compound	symmetry	system	method	remark	result
Li3Ti3Nb5Co8Si8	Amm2	(011) surface, no spin	r2SCAN	may be polar	surface energy 2.48 J/m²
Bi2NiO4	P4/ncc	gap: G0W0, wavelength: 589, thickness: 500	r²SCAN+rVV10	-	computed Kane energy of the transition across the least direct gap 0.00 eV
Gd₃Sb₅O₁₂	I-43m, #217	-	r2SCAN	-	bulk modulus 68 GPa
W14Os3Ir15	P21/m	-	r2SCAN	-	formation energy -0.26 eV per atom
KHf₂₀HTe₈	Pm, #6	-	r2SCAN	-	bulk modulus 34 GPa
holmium manganese oxide Ho₂Mn₂O₇	P2₁, #4	-	r²SCAN+U	-	bulk modulus 191 GPa
cadmium indium oxide CdIn₂O₄	Pnma, #62	-	LDA	-	formation energy -1.65 eV per atom
actinium selenide Ac₂Se₃	I-42d, #122	-	HSE06	-	formation energy -2.30 eV per atom